First-principles data

amorphous Si<sub>3</sub>N<sub>4</sub> with 4.3 NH<sub>2</sub> and 4.3 NH per 100 Å² of surface, reaction N-H* + Hf(MeCp)2Me(OMe) → N-Hf(MeCp)2(OMe)* + CH4 (Hf(MeCp)2Me(OMe) = methoxo(methyl)bis(methylcyclopentadienyl)hafnium) at a full inhibitor layer of acetylacetone (enol) (bound by Hacac + NH2* → C5H7O2* + NH3; 3.4 per nm²), less one molecule per cell,, 1.16 nm² cell, gas at 10 Pa | transition-state theory on r2SCAN+rVV10 (remark: not checked against measurements; an unconfirmed saddle; its edge-sharing tetrahedra may be unusually reactive; one patch of a glass that a learned potential made; the separated products may be too high; the slab has a lower form; with estimated vibrations) | log10 of net reaction events per site per second at 150 °C, disregarding competing reactions -21.2 | log10 of net reaction events per site per second at 250 °C, disregarding competing reactions -18.1 | log10 of net reaction events per site per second at 350 °C, disregarding competing reactions -15.9